Simulation summary

Within r²SCANh+SOC, Cd3 Hg2 S1 Te4 in R3m is found to have a calculated smallest direct gap of 0.408 eV.